SCAN gives Na3VAs2Cl2 [Fmm2] (at 2 GPa) an electron band mass of 0.98 m₀.
mBJ gives aluminum gallium sulfide (AlGaS3) [R3c] an electron band mass of 0.27 m₀.